DFT results

r2SCAN+rVV10 run on a-Si-P-O (cation ratio Si:P = 94:6) (remark: a learned potential made the glass; this method failed its lab check; its conductivities tend to be low) finished: k_AF (T = 600 K) = 1.09 W/m·K